Calculated properties

[DFT (PBEsol)] CdCu4 (I4/m): bulk modulus = 139 GPa
[DFT (PBEsol)] Al2SSeTe (Cm): bulk modulus = 29 GPa
[DFT (PBEsol)] PtBa2O4 (#55): bulk modulus = 95 GPa
[PET-OMAD-S (machine-learned potential)] Cs2Sr2BiAs (P4mm): bulk modulus = 16 GPa